Simulation summary

Calculations on Zn5S3Se2 (R-3m) with DFT-r2SCAN yield a V/N of 17.2 Å³/atom.
With r²SCAN+D4, we obtain for In₆PAs₂Sb₃ (P3m1, #156) a V/N of 31.0 Å³/atom.